Calculated properties

formula; symmetry; system; method; remark; result
Ni3Cu; P4/mmm; -; DFT-r2SCAN; without LO-TO splitting; highest zone-center phonon 298 cm⁻¹
CuNiO2; C2/m; -0.5% biaxial strain in the (001) plane; r2SCAN+rVV10; doubtful; volume 9 Å³ per atom